First-principles data

Crystal; Space group; Case; Functional; Density of states within about 0.4 eV of the Fermi level [states/eV per atom]
Ru₅Si₃; Pbam; +2.4% uniaxial strain along [001]; rSCAN; 0.663
Mo₂HfN₃; P-6m2; -; SCAN; 0.396